Computed values

SrPS₄ (P1̄), free carriers (electrons); r2SCAN+SOC; Seebeck coefficient at 300 K (doping 1e+18 per cm³): -691 μV/K; Seebeck coefficient at 300 K (doping 1e+19 per cm³): -493 μV/K; Seebeck coefficient at 300 K (doping 1e+20 per cm³): -296 μV/K; Seebeck coefficient at 300 K (doping 1e+21 per cm³): -105 μV/K